Simulation summary

According to PET-OMAD-S (machine-learned potential), YCuTe2 in C2/m, monoclinic has a cell volume per atom of 26.5 Å^3/atom.

According to r²SCAN, WAl2 in I4/mmm, tetragonal has a mean density of states in a window of roughly ±0.2 eV centred on E_F of 0.740 states/eV per atom and an average v_F of 3.951 10⁵ m/s.